Simulation summary

| compound | symmetry | system | functional | largest spin moment on one atom [μB] |
|---|---|---|---|---|
| potassium calcium nickel fluoride (K2CaNiF6) | P4/mmm | - | PBE+U | 1.840 |
| lead iron tin oxide (PbFe2SnO6) | R3 | +6.75% shear strain between [1-100] and [11-20] | PBEsol | 3.702 |